Computed values

Calculations on the removal of one surface atom as GeBr4(g) on initially bare Si0.5Ge0.5(100), with buckled dimers (p(2×2)), after adsorbing 4.9 Br per nm² (surface area of 1.23 nm² per cell) with rev-vdW-DF2//r²SCAN+rVV10 (remark: not checked against measurements; an upper bound; one random arrangement of the alloy) yield an E_removal (easiest site found, any ligands from the surface) of 5.74 eV.
With transition-state theory on ωB97M-V//r²SCAN+rVV10 with a CCSD(T) cluster correction, we obtain for the etch step (*Si)GeH2(OH) + HF(g) → *SiH + GeH2F(OH)(g) (HF breaking the last Ge-Si back bond) on Si(111) with one H bonded to every outermost Si atom (surface area of 1.15 nm² per cell) (remark: r2SCAN+rVV10 missed its lab check on barriers) a log10 of the reaction rate per free site (s⁻¹) from the gas at 1 Torr and 25 °C of -26.4, a log10 of the reaction rate per free site (s⁻¹) from the gas at 1 Torr and 250 °C of -14.0, a log10 of the reaction rate per free site (s⁻¹) from the gas at 1 Torr and 600 °C of -7.2, a base-10 logarithm of the forward rate constant in s⁻¹ at 25 °C, with the adsorbed state as the initial state of -24.0, a base-10 logarithm of the forward rate constant in s⁻¹ at 250 °C, with the adsorbed state as the initial state of -8.3 and a base-10 logarithm of the forward rate constant in s⁻¹ at 600 °C, with the adsorbed state as the initial state of 0.0.
Calculations on WCl6 adsorbed on bare Ir(111) (coverage 0.98 per nm², reacted: split into WCl5 (on Ir) and Cl (on Ir), 1 W-Cl bond opened) with vdW-DF2 (remark: the same calculation in r2SCAN+rVV10 missed its lab check; other products may be lower) yield a reaction energy for chemisorption from the gas, with reaction at the surface (negative = exothermic) of -1.92 eV.
Calculations on an In atom (with a share of the trapped electrons; neighbours O at 2.15, 2.21, 2.27 and 2.28 Å; nearest metal In at 2.80 Å; 1.74 Å from the defect) at an O vacancy (charge 0; the missing O was bonded to 3 In; nearest metals In at 1.7 Å, In at 2.0 Å, In at 2.6 Å, Zn at 3.3 Å and In at 3.6 Å) in a-In–Ga–Zn–O with cation ratio In:Ga:Zn = 3:1:1 with HSE06 ΔSCF on r²SCAN geometries (remark: not checked against measurements; a learned potential made the glass) yield an In 3d core-level shift (CLS) from the mean In binding energy in the pristine film of -0.27 eV.
Calculations on the gas-phase dissociative ionization e⁻ + SbMe2(SMe) → SbMe(SMe) + CH3⁺ + 2 e⁻ with PBE0-D3(BJ)//ωB97X-D3(BJ) (remark: not checked against measurements) yield an Eth (thermochemical, 0 K) of 12.34 eV.
With HSE06, we obtain for N replacing O in cubic In₂O₃ (energetically preferred configuration in each charge state) (remark: not checked against measurements) an ε(2+/0) − Ev of 1.50 eV, a pressure coefficient of the (+2/0) transition level relative to the valence band maximum of -14 meV/GPa and a pressure coefficient of the energy separation from the (+2/0) level up to the CBM of 51 meV/GPa.
With HSE06 on r²SCAN geometries, we obtain for an O atom (bonded to 2 Ga and 1 Zn; 3.52 Å from the defect) at interstitial H (charge -1; as a hydroxyl; nearest metals Zn at 2.5 Å, Ga at 2.5 Å, In at 2.7 Å, Ga at 2.8 Å and Ga at 2.8 Å) in a-In–Ga–Zn–O with cation ratio In:Ga:Zn = 2:2:1 (remark: such values missed their lab check; a learned potential made the glass; metals trap two of the electrons, and in HSE06 such forms are almost never as stable as charge +1) an electric quadrupole coupling constant C_Q of the O-17 nucleus of 4.90 MHz.
Calculations on dissociation of adsorbed CH₃C into CH₂C* and H* on Si-terminated CoSi₂(111) with RPBE//rev-vdW-DF2 (remark: not checked against measurements) yield a reaction energy with each species adsorbed separately of 0.11 eV.